With PBE0-D3(BJ)//ωB97X-D3(BJ), we obtain for gaseous VI4 (name: vanadium tetraiodide) (remark: not checked against measurements; probably a little low, as the bonds to iodine come out too short) an EA_vert of 3.65 eV and a vertical electron detachment energy of the anion of 4.16 eV. Calculations on the CH₃CH₂OH adsorbate on ruthenium (0001) with ethylbenzene preadsorbed at an areal density of 1.3 nm⁻² (1.59 nm² cell, PhEt: ethylbenzene) with rev-vdW-DF2 yield a smallest bond length between O of the adsorbate and Ru of the surface of 2.35 Å, a d_max(C-H) within the adsorbate of 1.11 Å, a carbon–carbon bond length in the adsorbate of 1.51 Å, an intramolecular C–O bond length of the adsorbed species of 1.46 Å and an intramolecular O–H bond length of the adsorbed species of 0.99 Å. Calculations on the dissociative attachment process e + SiF₃(OH) → F⁻ + SiF₂(OH) in the gas phase with CCSD(T)//ωB97X-D3(BJ) (remark: not checked against measurements) yield a thermochemical reaction threshold ΔE(0 K) of 3.76 eV. Calculations on LaNiSn in Pnma, #62 (crystal structure from r²SCAN, cell edges b, c, a in order of increasing length) with r2SCAN + SOC yield a G/A (ballistic) across (111) of 0.324 ×10¹⁵ S/m². Calculations on gaseous BBr3(thf) (name: tribromo(tetrahydrofuran)boron) with ωB97M-V//ωB97X-D3(BJ) yield a ΔE for cation relaxation from the neutral equilibrium structure of -0.52 eV. Calculations on the bond-cleaving attack of water, assisted by ethylenediamine (en), on the Si–N bond of the Si3N4 cluster model Si(OH)₃-NH₂ in the aqueous phase (3 extra explicit H2O, [etchant] = 1 M, associative pathway) with r2SCAN-D4/SMD//B3LYP-D4 (remark: this method missed its lab check; the change with temperature is unreliable; ωB97M-V's Si-N barriers are far below those from measured etch rates) yield a base-10 logarithm of the per-bond Eyring rate in s⁻¹ at 80 °C and an etchant concentration of 1 mol L⁻¹ of 7.0. With HSE06-D3//r2SCAN+rVV10, we obtain for SiMe2(NMe2)2 adsorbed on fluorinated α-Al2O3(0001), with 15.3 bridging F per nm² (undissociated, 0.73 molecules/nm²) (remark: not checked against measurements) an adsorption energy E_ads (negative = exothermic) of -0.55 eV. With LC-ωPBE-D3(BJ)/SMD//B3LYP-D4 with no outer waters, we obtain for the aqueous conversion of [Ta(C3H6NO3)(OH)4] (octahedral, singlet, ligand bound by 1 alcohol O and 1 carboxyl O, protonated at amine N) to [Ta(C3H5NO3)(OH)3(H2O)] (pentagonal bipyramidal, singlet, ligand bound by 1 alcohol O, 1 amine N and 1 carboxyl O) (balanced by liquid water; ligand, in any protonation state: L-serinate) (remark: not checked against measurements) a change in standard Gibbs free energy at 25 °C of 15.9 kJ mol⁻¹.